Computed values

Au4Pd2La (I4/mmm, tetragonal), 197Au nuclear gamma resonance (NGR) spectrum by DFT-r2SCAN → Au quadrupole splitting 2.63 mm/s, EFG Vzz (Au) 21.8 ×10²¹ V/m², ηQ(Au) 0.94
tetragonal scheelite BiVO4 (I41/a), on the r2SCAN structure by G0W0@HSE06 → calculated band-gap energy 3.52 eV
TiGeTe6 (C2/m, monoclinic), conduction-band electrons by HSE06 with spin–orbit coupling → thermoelectric power (TEP) at 600 K with doping of 1e+21 per cubic centimetre -60 uV/K
Nb3Sc11O24 (P1, triclinic), Sc_i, defect formation energy minimized over growth conditions by r2SCAN with HSE06 band edges (remark: further charges may be stable) → formation energy in the +1 charge state with the Fermi level at the valence band maximum 0.59 eV
AgLa2O (Cmcm, orthorhombic) by DFT-r2SCAN → total magnetic moment per atom 0.00 μ_B/atom
fergusonite NbLuO4, W_Nb by r2SCAN with HSE06 band edges → trap level Et − Ev (0/+1) 4.01 eV, trap depth Ec − Et (0/+1) 1.21 eV, trap level Et − Ev (-1/0) 4.74 eV, trap depth Ec − Et (-1/0) 0.49 eV
HoBiI6 (C2) by DFT-HSE06 (remark: 4f levels left out) → bandgap calculated with spin–orbit coupling (SOC) 2.44 eV, calculated smallest direct gap including spin–orbit coupling (SOC) 2.59 eV
Ca2Ge7O16 (P-4b2, tetragonal), Ge_i, defect formation energy minimized over growth conditions by r2SCAN with HSE06 band edges (remark: further charges may be stable) → defect formation energy with EF halfway between the VBM and CBM 0.63 eV